Simulation summary

| formula | space group | functional | magnetic-ion share of the DMFT DOS at the gap edge where that share is smaller (0 if gapless or if a wide band sets the gap) [%] | mean persistent Fe moment (DMFT) [μB] |
|---|---|---|---|---|
| Fe5B2 | Cmmm, No. 65 | PBEsol+DMFT at 600 K with a fixed double counting | 0.00 | 1.61 |